Relaxed structures from a DFT study of cleavage through a sheet of W on Mo sites in the (001) plane of MoSi2 (I4/mmm); C11b structure, 2.44 W per nm² or 1 per 4 primitive cells of the plane, neutral cell, cut between atomic planes 1.33 Å apart, with Si outermost on both sides

They can include metastable forms, forms that only their symmetry keeps from distorting, and reference structures, such as a clean host or a free molecule. Many lattices were held, and may come from another functional. Learned potentials proposed many of the starting structures, and made any amorphous part.

A slab (11 Mo, 24 Si and 1 W atoms), relaxed in r2SCAN with the first 12 atoms held:
36
Lattice="6.4041 0 0 0 6.4041 0 0 0 22.9" pbc="T T F"
Si 1.602 1.6 10.159
Si 4.804 1.6 10.159
Si 1.602 4.803 10.159
Si 4.804 4.803 10.159
Mo 0.001 -0.001 11.446
Mo 3.203 -0.001 11.446
Mo 0.001 3.202 11.446
Mo 3.203 3.202 11.446
Si 1.602 1.6 12.734
Si 4.804 1.6 12.734
Si 1.602 4.803 12.734
Si 4.804 4.803 12.734
Si 0.001 3.202 6.363
Si 3.203 3.202 6.363
Si 0.001 6.403 6.363
Si 3.203 6.403 6.363
Mo 1.602 1.6 7.57
Mo 4.804 1.6 7.569
Mo 1.602 4.803 7.571
Mo 4.804 4.803 7.57
Si 0.001 0 8.849
Si 3.203 0 8.849
Si 0.001 3.201 8.849
Si 3.203 3.201 8.849
Si 0.002 3.203 14.043
Si 3.202 3.203 14.043
Si 0.002 6.402 14.043
Si 3.202 6.402 14.043
Mo 1.602 1.6 15.318
W 4.804 1.6 15.318
Mo 1.602 4.803 15.333
Mo 4.804 4.803 15.318
Si 0 0.001 16.534
Si 3.205 0.001 16.534
Si 0 3.2 16.534
Si 3.205 3.2 16.534

A periodic cell of the crystal with a sheet of the guest (Mo11WSi24), relaxed in r2SCAN with its height free:
{"group": "C2/m", "cell": {"a": 9.057, "b": 9.057, "c": 11.937, "beta": 100.93}, "sites": [["Mo", "2c", 0, 0, 0.5], ["Mo", "4f", 0.25, 0.25, 0.5], ["Mo", "4i", 0.1666, 0, 0.1667], ["Mo", "4i", 0.1667, 0.5, 0.1667], ["Mo", "8j", 0.0833, 0.2499, 0.8333], ["Si", "4i", 0.0559, 0.5, 0.7236], ["Si", "4i", 0.0559, 0, 0.7237], ["Si", "4i", 0.1108, 0.5, 0.9431], ["Si", "4i", 0.1108, 0, 0.9432], ["Si", "4i", 0.2224, 0, 0.3901], ["Si", "4i", 0.2227, 0.5, 0.3901], ["Si", "8j", 0.0275, 0.2499, 0.6099], ["Si", "8j", 0.1392, 0.25, 0.0569], ["Si", "8j", 0.1941, 0.25, 0.2764], ["W", "2d", 0, 0.5, 0.5]]}
